Computed values

## Ba3CuScZrO7 [P4/nmm, tetragonal]
r2SCAN meta-GGA results
bulk elastic modulus: 114 GPa